hcp Ag, at 1.5 GPa by SCC-DFTB (tight binding) (remark: without LO-TO splitting) → top optical phonon 108 cm-1
B1 KH by GGA-PBE (remark: without LO-TO splitting) → top optical phonon 450 cm-1
marcasite-type OsP₂ by GGA-PBEsol (remark: without LO-TO splitting) → top optical phonon 539 cm-1
trigonal MgCdS₂ in P3m1, trigonal by GGA-PBEsol (remark: without LO-TO splitting) → top optical phonon 328 cm-1